initially bare Cu(110), after adsorbing 16.7 O per nm², removal of one surface atom as Cu(g), 0.72 nm² cell by rev-vdW-DF2//r2SCAN+rVV10 (remark: not checked against measurements; a rebuilt layer, which a real surface needn't reach; an upper bound; r2SCAN+rVV10's magnetism here may be an artefact) -> removal energy (at the easiest site found, with any ligands taken from the surface) 3.93 eV
initially bare cubic TaN(100), after replacing 10.4 N per nm² by O, removal of one surface atom as NO(g), 0.77 nm² cell by rev-vdW-DF2//r2SCAN+rVV10 (remark: not checked against measurements; a rebuilt layer, which a real surface needn't reach; an upper bound; r2SCAN+rVV10's magnetism here may be an artefact; the starting surface has a lower form) -> removal energy (at the easiest site found, with any ligands taken from the surface) 9.13 eV